Calculated properties

ReFrO4 in I4_1/a / DFT-r2SCAN / ab-plane effective electron mass: 2.2 mₑ / electron effective mass along the c axis: 7.7 mₑ
FrAlN4H8 in P4/n / r²SCAN+rVV10 / ab-plane effective electron mass: 0.36 mₑ / electron effective mass along the c axis: 0.40 mₑ
LaCuTeS in P21/c / DFT-r2SCAN / electron mass 18° off the ab-plane normal: 0.23 mₑ / electron effective mass along [010]: 0.62 mₑ / electron effective mass at 18° from the a axis: 2.2 mₑ
HfAgLiCl6 in P-31c / DFT-r2SCAN / ab-plane effective electron mass: 1.5 mₑ / electron effective mass along the c axis: 1.0 mₑ
RhCuKBr6 in C2 / r²SCAN+rVV10 / effective electron mass at 21° to the a* axis: 5.3 mₑ / effective electron mass at 20° to the [10−1] direction: 9.2 mₑ / electron effective mass along [010]: 25 mₑ
K2SbF6 in P4_2/mnm / DFT-r2SCAN / ab-plane effective electron mass: 5.3 mₑ / electron effective mass along the c axis: 4.9 mₑ
C17H11MnN5S2 in C2/c / r²SCAN+rVV10 / conduction-band effective mass at 5° from the c axis: 0.84 mₑ / electron effective mass along [010]: 3.1 mₑ / effective electron mass at 5° to the a* axis: 5.4 mₑ
TaAc2KO6 in C2/m / DFT-r2SCAN / electron effective mass along [010]: 0.90 mₑ / electron effective mass at 19° from the a axis: 3.0 mₑ / electron mass 19° off the ab-plane normal: 9.1 mₑ
NpBa4S6 in R-3c / r²SCAN+rVV10 / ab-plane effective electron mass: 9.3 mₑ / electron effective mass along the c axis: 1.8 mₑ
RbIrTeO6 in P312 / DFT-r2SCAN / ab-plane effective electron mass: 23 mₑ
C9H14N2O2 in P-1 / r²SCAN+rVV10 / electron effective mass at 2° from the a axis: 5.8 mₑ
C18H10Cl2N2O in P-1 / r²SCAN+rVV10 / electron mass 16° off the ab-plane normal: 3.4 mₑ / effective electron mass at 19° to the [110] direction: 11 mₑ